DFT results

Crystal & Symmetry & System & Method & Remark & Result \\
\hline
(10-1) Ba1 F1 O3 P1 surface & #14 & outermost layer OF, subsurface F, from the bulk band edges & DFT-r2SCAN & - & IP 6.87 eV \\
bixbyite In2O3 & - & hydrogen substituting for oxygen (H_O), in the growth limit that most favours this defect & r2SCAN with HSE06 band edges & further charges may be stable & formation energy at the VBM for charge state +1 -1.39 eV; formation energy at the VBM for charge state 0 1.18 eV \\
As2 Cu1 Ga3 Te2 & #115 & tellurium-on-arsenic antisite defect (Te_As), in the growth limit that most favours this defect & r2SCAN+rVV10 with HSE06 band edges & - & formation energy with the Fermi level at midgap 0.67 eV \\
(110) Ag2 Mg1 S4 Si1 surface & #82 & outermost layer a half-occupied layer of AgMg, subsurface S, from the bulk band edges & DFT-r2SCAN & - & IP 6.40 eV \\
Ca1 In1 Rh1 & #62 & paired Ca-on-In and In-on-Ca antisites, charge: 0 & DFT-r2SCAN & - & total energy change on exchanging the positions of two nearby atoms 1.33 eV \\
Co3 Cr1 O8 & #12 & - & r2SCAN+U+rVV10 & - & magnetic moment at the Cr site 1.67 μB \\
alpha-MoGe2 & - & dilute Sb dopant & DFT-r2SCAN & it replaces Ge & solution enthalpy at the solid solubility limit 0.37 eV; ΔV 6.8 Å³ per solute atom \\
(100) Al2 Co1 Ni1 surface & #123 & outermost layer a half-occupied layer of Al, subsurface CoNi & DFT-r2SCAN & - & γ_surf 2.76 J/m² \\